At the DFT-PBEsol level, TaW (Cmmm) (+2.4% biaxial (001) strain at constant perpendicular cell length) shows a lowest optical phonon frequency at Γ (imaginary shown as negative) of 138.5 1/cm. According to DFT-PBE, AlN (-0.75% isotropic strain within the (0001) plane) has a lowest optical phonon frequency at Γ (imaginary shown as negative) of 234.4 1/cm and a mean electronic dielectric constant ε_∞ of 4.523. Measurements on unstrained AlN (P63mc) find an electronic permittivity of 4.6. According to DFT-PBEsol, WSiC₂ (P4̄m2) has a lowest optical phonon frequency at Γ (imaginary shown as negative) of 186.9 1/cm. According to PET-OMat-S (machine-learned potential), ordered Ge₀.₃₇₅Si₀.₆₂₅ (Cm) (uniaxially strained by +0.75% along [100]) has a lowest optical phonon frequency at Γ (imaginary shown as negative) of 78.51 1/cm. According to DFT (LDA), an isolated sheet of Cd₂AsBr (remark: doubtful: the k-mesh, or the interpolation on it, may be too coarse) has a lowest optical phonon frequency at Γ (imaginary shown as negative) of 31.42 1/cm. According to DFT-PBEsol, hexagonal LaCl₃ has a lowest optical phonon frequency at Γ (imaginary shown as negative) of 83.20 1/cm, a mean electronic dielectric constant ε_∞ of 3.924, a long-wavelength refractive index n_∞ averaged over polarisation directions of 1.981 and a birefringence (n_e − n_o) of 0.091. As measured, it has an electronic permittivity of 3.71 (hexagonal, single crystal, in the basal plane, IR reststrahlen reflection fit) and a refractive index of 1.9 (at 335 nm, at emission peak wavelength). At the MACE-MPA-0 (machine-learned potential) level, In2GaSb2Bi (Imm2) shows a lowest optical phonon frequency at Γ (imaginary shown as negative) of 36.36 1/cm. At the DFT-r2SCAN level, Al3P2As (Imm2) shows a lowest optical phonon frequency at Γ (imaginary shown as negative) of 119.5 1/cm. According to DFT-PBE, LaLuAl₂O₆ (I4̄2m) has a lowest optical phonon frequency at Γ (imaginary shown as negative) of -151.3 1/cm. According to MEAM (force field), CoNiAl₂ (P4/mmm) (pressurized to 8 GPa) (remark: doubtful: it relaxed to a cell whose proportions differ from the given one's by over 8%) has a lowest optical phonon frequency at Γ (imaginary shown as negative) of 155.5 1/cm. According to DFT-PBEsol, K₃Br₂I (P6̄m2) (constrained to the Tl₃Br₂I lattice) has a lowest optical phonon frequency at Γ (imaginary shown as negative) of 45.93 1/cm, a mean electronic dielectric constant ε_∞ of 2.785, a long-wavelength refractive index n_∞ averaged over polarisation directions of 1.669 and a birefringence (n_e − n_o) of 0.009. According to EAM (force field), W₃Cu₂Al₄ (C222) has a lowest optical phonon frequency at Γ (imaginary shown as negative) of 50.89 1/cm. According to DFT-PBEsol, SnPb₃TeSe₃ (Cm) has a lowest optical phonon frequency at Γ (imaginary shown as negative) of 22.73 1/cm. According to Tersoff (force field), ordered Si₀.₁₂₅Ge₀.₈₇₅ (P4̄3m) (+2% isotropic strain within the (110) plane) has a lowest optical phonon frequency at Γ (imaginary shown as negative) of 154.0 1/cm. At the MACE-MPA-0+D3(BJ) (machine-learned potential) level, In2GaScSb4 (P3m1) shows a lowest optical phonon frequency at Γ (imaginary shown as negative) of 15.54 1/cm. According to PET-OMat-S (machine-learned potential), A15 Ta₃Si has a lowest optical phonon frequency at Γ (imaginary shown as negative) of 79.14 1/cm. At the PET-OMat-S (machine-learned potential) level, TaMo7 (P2/m) shows a lowest optical phonon frequency at Γ (imaginary shown as negative) of 99.88 1/cm. At the DFT-PBE level, InScNAs (P3m1) shows a lowest optical phonon frequency at Γ (imaginary shown as negative) of 83.05 1/cm. According to PW91, MgGeN2 (R3m) has a lowest optical phonon frequency at Γ (imaginary shown as negative) of 144.8 1/cm. According to optB88-vdW, CdI2-type MgI₂ (+1.6% isotropic strain within the (0001) plane) has a lowest optical phonon frequency at Γ (imaginary shown as negative) of 66.40 1/cm. According to MACE-MPA-0 (machine-learned potential), Cd2SSe (R-3m) has a lowest optical phonon frequency at Γ (imaginary shown as negative) of 37.43 1/cm. According to MACE-MPA-0 (machine-learned potential), Mn₅Pd (P3̄m1) has a lowest optical phonon frequency at Γ (imaginary shown as negative) of 19.98 1/cm. At the DFT-PBE level, ordered Ta₀.₅Nb₀.₅C (P4/mmm) shows a lowest optical phonon frequency at Γ (imaginary shown as negative) of 177.7 1/cm. At the PET-OMat-S+D3(BJ) (machine-learned potential) level, ZrSiTe (P4/nmm) shows a lowest optical phonon frequency at Γ (imaginary shown as negative) of 102.9 1/cm. According to DFT-PBEsol, Ru has a lowest optical phonon frequency at Γ (imaginary shown as negative) of 196.1 1/cm. According to PET-OMAD-S+D3(BJ) (machine-learned potential), chalcopyrite CuGaSe2 (I-42d) (-1% uniaxial strain along [001]) has a lowest optical phonon frequency at Γ (imaginary shown as negative) of 54.52 1/cm. According to MACE-MPA-0 (machine-learned potential), Sn5Ge7 (Cm) has a lowest optical phonon frequency at Γ (imaginary shown as negative) of 36.58 1/cm. According to PET-OMat-S (machine-learned potential), HfCoNiSi₂ (I4̄m2) has a lowest optical phonon frequency at Γ (imaginary shown as negative) of 135.7 1/cm. According to DFT-PBE, Al2S3 (R-3c) (+3% biaxial strain in the (0001) plane) has a lowest optical phonon frequency at Γ (imaginary shown as negative) of 160.8 1/cm. According to DFT-PBE, TiGeO₄ (Cmmm) (-2% isotropic strain within the (100) plane) has a lowest optical phonon frequency at Γ (imaginary shown as negative) of 49.54 1/cm and a mean electronic dielectric constant ε_∞ of 5.881. According to DFT-PBEsol, cubic perovskite LaAlO₃ (+2% isotropic strain within the (111) plane) has a lowest optical phonon frequency at Γ (imaginary shown as negative) of 113.1 1/cm. According to DFT-PBE, NiAs-type PtPb has a lowest optical phonon frequency at Γ (imaginary shown as negative) of 67.33 1/cm.